Computed values

r2SCAN meta-GGA predicts that 4H-copper (#194) has a PDOS(E_F) of copper 3d orbitals per eV per atom of Cu of 0.099. r2SCAN meta-GGA predicts that Ba2NiPt4Sn3 (#115) has a PDOS(E_F) of barium 5d orbitals per eV per atom of Ba of 0.47, a PDOS(E_F) of nickel 3d orbitals per eV per atom of Ni of 0.80, a PDOS(E_F) of platinum 5d orbitals per eV per atom of Pt of 0.29, a PDOS(E_F) of tin 5s orbitals per eV per atom of Sn of 0.040 and a PDOS(E_F) of tin 5p orbitals per eV per atom of Sn of 0.61. r2SCAN meta-GGA predicts that Hf3Pd2CuZn3 (#189) has a PDOS(E_F) of hafnium 5d orbitals per eV per atom of Hf of 1.18, a PDOS(E_F) of palladium 4d orbitals per eV per atom of Pd of 0.17, a PDOS(E_F) of copper 3d orbitals per eV per atom of Cu of 0.13 and a PDOS(E_F) of zinc 3d orbitals per eV per atom of Zn of 0.014. r2SCAN meta-GGA predicts that LaPd2GaGe (#129) has a PDOS(E_F) of germanium 4p orbitals per eV per atom of Ge of 0.69. r2SCAN meta-GGA gives K4PdO4 (I4/m) a PDOS(E_F) of palladium 4d orbitals per eV per atom of Pd of 1.29 and a PDOS(E_F) of oxygen 2p orbitals per eV per atom of O of 0.78. r2SCAN meta-GGA gives Y11Pd4Al9 (#65) a PDOS(E_F) of yttrium 4d orbitals per eV per atom of Y of 0.61, a PDOS(E_F) of palladium 4d orbitals per eV per atom of Pd of 0.10 and a PDOS(E_F) of aluminum 3p orbitals per eV per atom of Al of 0.29. r2SCAN meta-GGA gives IrPtB (#11) a PDOS(E_F) of iridium 5d orbitals per eV per atom of Ir of 0.60, a PDOS(E_F) of platinum 5d orbitals per eV per atom of Pt of 0.39 and a PDOS(E_F) of boron 2p orbitals per eV per atom of B of 0.097. r2SCAN meta-GGA predicts that Sc2GaC MAX phase has a PDOS(E_F) of scandium 3d orbitals per eV per atom of Sc of 0.47, a PDOS(E_F) of gallium 4s orbitals per eV per atom of Ga of 0.045, a PDOS(E_F) of gallium 4p orbitals per eV per atom of Ga of 1.07 and a PDOS(E_F) of carbon 2p orbitals per eV per atom of C of 0.079. r2SCAN meta-GGA gives SrPdIn (#12) a PDOS(E_F) of strontium 4d orbitals per eV per atom of Sr of 0.35, a PDOS(E_F) of palladium 4d orbitals per eV per atom of Pd of 0.21, a PDOS(E_F) of indium 5s orbitals per eV per atom of In of 0.064 and a PDOS(E_F) of indium 5p orbitals per eV per atom of In of 0.64. r2SCAN meta-GGA gives SmOs2 (#194) a PDOS(E_F) of samarium 5d orbitals per eV per atom of Sm of 0.40 and a PDOS(E_F) of osmium 5d orbitals per eV per atom of Os of 1.16. r2SCAN meta-GGA predicts that ScPd3In2 (P4/mmm) has a PDOS(E_F) of scandium 3d orbitals per eV per atom of Sc of 0.58, a PDOS(E_F) of palladium 4d orbitals per eV per atom of Pd of 0.22, a PDOS(E_F) of indium 5s orbitals per eV per atom of In of 0.090 and a PDOS(E_F) of indium 5p orbitals per eV per atom of In of 0.36. r2SCAN meta-GGA gives Zr4RhIr2 (#166) a PDOS(E_F) of zirconium 4d orbitals per eV per atom of Zr of 0.76, a PDOS(E_F) of rhodium 4d orbitals per eV per atom of Rh of 0.79 and a PDOS(E_F) of iridium 5d orbitals per eV per atom of Ir of 0.27. r2SCAN meta-GGA gives Sr5Mg4Zn (P4/mmm) a PDOS(E_F) of strontium 4d orbitals per eV per atom of Sr of 0.98 and a PDOS(E_F) of zinc 3d orbitals per eV per atom of Zn of 0.005. r2SCAN meta-GGA predicts that Ti2MnRh3 (#65) has a PDOS(E_F) of titanium 3d orbitals per eV per atom of Ti of 0.65, a PDOS(E_F) of manganese 3d orbitals per eV per atom of Mn of 0.22 and a PDOS(E_F) of rhodium 4d orbitals per eV per atom of Rh of 0.32. r2SCAN meta-GGA predicts that Ti10FeAs5 (#97) has a PDOS(E_F) of titanium 3d orbitals per eV per atom of Ti of 0.86, a PDOS(E_F) of iron 3d orbitals per eV per atom of Fe of 0.75, a PDOS(E_F) of arsenic 4s orbitals per eV per atom of As of 0.006 and a PDOS(E_F) of arsenic 4p orbitals per eV per atom of As of 0.056. r2SCAN meta-GGA gives ZrVFe4 (F-43m) a PDOS(E_F) of zirconium 4d orbitals per eV per atom of Zr of 0.91, a PDOS(E_F) of vanadium 3d orbitals per eV per atom of V of 1.51 and a PDOS(E_F) of iron 3d orbitals per eV per atom of Fe of 0.71. r²SCAN+rVV10 predicts that Y2InSe (#166) has a PDOS(E_F) of yttrium 4d orbitals per eV per atom of Y of 0.64, a PDOS(E_F) of indium 5s orbitals per eV per atom of In of 0.008, a PDOS(E_F) of indium 5p orbitals per eV per atom of In of 0.29 and a PDOS(E_F) of selenium 4p orbitals per eV per atom of Se of 0.036. r2SCAN meta-GGA gives YGaAl2 (#63) a PDOS(E_F) of yttrium 4d orbitals per eV per atom of Y of 1.09, a PDOS(E_F) of gallium 4s orbitals per eV per atom of Ga of 0.041, a PDOS(E_F) of gallium 4p orbitals per eV per atom of Ga of 0.20 and a PDOS(E_F) of aluminum 3p orbitals per eV per atom of Al of 0.48. r2SCAN meta-GGA predicts that Ti4Ru3Cu (#47) has a PDOS(E_F) of titanium 3d orbitals per eV per atom of Ti of 0.76, a PDOS(E_F) of ruthenium 4d orbitals per eV per atom of Ru of 0.18 and a PDOS(E_F) of copper 3d orbitals per eV per atom of Cu of 0.33. r2SCAN meta-GGA gives NiPd6Al (#65) a PDOS(E_F) of nickel 3d orbitals per eV per atom of Ni of 0.67, a PDOS(E_F) of palladium 4d orbitals per eV per atom of Pd of 0.55 and a PDOS(E_F) of aluminum 3p orbitals per eV per atom of Al of 0.18. r2SCAN meta-GGA gives Ca8InGa2 (#12) a PDOS(E_F) of calcium 3d orbitals per eV per atom of Ca of 0.24, a PDOS(E_F) of indium 5s orbitals per eV per atom of In of 0.008, a PDOS(E_F) of indium 5p orbitals per eV per atom of In of 0.13, a PDOS(E_F) of gallium 4s orbitals per eV per atom of Ga of 0.005 and a PDOS(E_F) of gallium 4p orbitals per eV per atom of Ga of 0.11. r2SCAN meta-GGA predicts that Au2Al2Sn (#139) has a PDOS(E_F) of gold 5d orbitals per eV per atom of Au of 0.098, a PDOS(E_F) of aluminum 3p orbitals per eV per atom of Al of 0.34, a PDOS(E_F) of tin 5s orbitals per eV per atom of Sn of 0.066 and a PDOS(E_F) of tin 5p orbitals per eV per atom of Sn of 0.47. r2SCAN meta-GGA predicts that LaPtIn (#189) has a PDOS(E_F) of lanthanum 5d orbitals per eV per atom of La of 0.93, a PDOS(E_F) of lanthanum 4f orbitals per eV per atom of La of 0.14, a PDOS(E_F) of platinum 5d orbitals per eV per atom of Pt of 0.22, a PDOS(E_F) of indium 5s orbitals per eV per atom of In of 0.039 and a PDOS(E_F) of indium 5p orbitals per eV per atom of In of 0.85. r2SCAN meta-GGA gives Tl-1212 TlSr2CaCu2O7 a PDOS(E_F) of thallium 6s orbitals per eV per atom of Tl of 0.006, a PDOS(E_F) of thallium 6p orbitals per eV per atom of Tl of 0.006, a PDOS(E_F) of strontium 4d orbitals per eV per atom of Sr of 0.006, a PDOS(E_F) of calcium 3d orbitals per eV per atom of Ca of 0.004, a PDOS(E_F) of copper 3d orbitals per eV per atom of Cu of 0.38 and a PDOS(E_F) of oxygen 2p orbitals per eV per atom of O of 0.13.